DFT results

| crystal | case | functional | remark | Co 2p3/2 binding energy (referenced to the Fermi level, calibrated to one measured line) [eV] |
|---|---|---|---|---|
| bare Co(0001) | surface Co atom (bonded to 9 Co, and to I of the adsorbate; level with the adsorbate-free surface's top heavy atom; one of 3 alike) beside reacted HI (split into I (on Co) and H (on Co)), coverage 1.19 per nm² | PBEsol ΔSCF on r2SCAN+rVV10 geometries | its lab check passed, but had no case like this; its calibration, in a metal, may not carry over; other products may be lower; about the mean of a spin-split line | 778.15 |